{"compound": "KRaLaWO6", "space_group": "F-43m, #216", "method": "DFT-r2SCAN", "splitting of the top two valence bands [eV]": 0.00}
{"compound": "Rb3Li2GaMo4O16", "space_group": "I-42d, #122", "method": "DFT-r2SCAN", "splitting of the top two valence bands [eV]": 0.00}